{"formula": "InGaAl₂N₄", "sg": "I-4", "case": "+1.5% isotropic strain within the (001) plane", "xc": "HSE", "calculated smallest direct gap [eV]": 3.201}
{"formula": "SrMg₃SnN₄", "sg": "Cm", "case": "(001) biaxial strain, ε∥ = +2.25%, ε⊥ = 0", "xc": "r²SCAN", "calculated smallest direct gap [eV]": 1.326}
{"formula": "BeZnGe2As4", "sg": "I-4", "xc": "mBJ", "calculated smallest direct gap [eV]": 1.451}
{"formula": "Zn₃TeN₄", "sg": "I-42m", "xc": "r²SCAN", "calculated smallest direct gap [eV]": 0.720}
{"formula": "Zn₂Hg₂SeTe₃", "sg": "P3m1", "case": "-0.8% isotropic strain within the (10-10) plane", "xc": "HSE", "calculated smallest direct gap [eV]": 0.378, "energy relative to the unstrained cell [meV/atom]": 1.110, "mean in-plane stress, positive in tension [GPa]": -0.694}
{"formula": "TlTeS", "sg": "P1", "case": "+0.75% isotropic strain within the (001) plane", "xc": "r2SCAN+SOC", "calculated smallest direct gap [eV]": 1.038}
{"formula": "HgP2", "sg": "Pna21", "case": "+1.5% uniaxial strain along [001], other dimensions held", "xc": "HSE", "calculated smallest direct gap [eV]": 2.021}
{"formula": "ZnHgSeTe", "sg": "P3m1", "case": "+1.5% biaxial strain in the (001) plane", "xc": "B1WC", "calculated smallest direct gap [eV]": 0.281}
{"formula": "Tl₃BO₃", "sg": "P6₃/m", "xc": "HSE", "calculated smallest direct gap [eV]": 2.250}
{"formula": "AlB₄N₅", "sg": "R3m", "xc": "r²SCAN", "calculated smallest direct gap [eV]": 4.671}
{"formula": "cubic antiperovskite Sr3GeO", "sg": "Pm-3m", "xc": "HSE", "calculated smallest direct gap [eV]": 0.288}
{"formula": "H₂HgF₄", "sg": "C2/m", "case": "at 3 GPa", "xc": "GW (G0W0@HSE06)", "calculated smallest direct gap [eV]": 6.357}
{"formula": "Zn₂SnGeN₄", "sg": "I-4", "case": "uniaxially strained by +1% along [001], zero transverse strain", "xc": "PBEsol0+SOC", "calculated smallest direct gap [eV]": 2.561}
{"formula": "SrBi₂O₄", "sg": "C2/m", "case": "-1% [001] uniaxial strain", "xc": "rVV10", "calculated smallest direct gap [eV]": 2.435}
{"formula": "HfSeTe", "sg": "C2/m", "xc": "HSE", "calculated smallest direct gap [eV]": 0.575}
{"formula": "ScSbO₄", "sg": "P2₁/c", "xc": "GW (G0W0@HSE06)", "calculated smallest direct gap [eV]": 4.902}